in-plane N_Se + V_Se pair in a suspended 2H-MoSe2 monolayer by r2SCAN+rVV10 (remark: a lower bound, as the guest's own compounds aren't counted; not checked against measurements) -> E_f (q = 0, Mo-rich, μ_N from N2 gas) 2.18 eV, E_f (q = 0, Se-rich, μ_N from N2 gas) 4.23 eV